Cl1 H1 O1 Yb1 [No. 186] | HSE06 | calculated band gap 2.4 eV
Cd11 F2 O18 Si4 [No. 99] | HSE06 | calculated band gap 2.6 eV
B2 O11 Ti4 [No. 13] | HSE06 | calculated band gap 3.7 eV
Ca1 Ni1 Sr1 [No. 62] | r2SCAN | calculated band gap 0.0 eV